DFT results

compound & symmetry & system & method & result \\
\hline
Ge2SeTe & R3m & -1.5% uniaxial strain along [1-100] & r2SCAN+rVV10 & lowest optical phonon at the zone centre (negative if imaginary) 51.92 cm⁻¹ \\
monoclinic Ag$_2$GeS$_3$ & Cc & - & r2SCAN+SOC & mean electron effective mass 0.16 electron masses \\
trigonal indium gallium aluminum arsenide InGaAlAs$_3$ & P3m1 & - & PET-MAD-S 1.6+D3(BJ) (machine-learned potential) & bulk modulus 64 GPa \\
Ca2NiAuIn4 & Amm2 & - & optPBE-vdW & density of states within about 0.4 eV of the Fermi level 0.447 states/eV per atom \\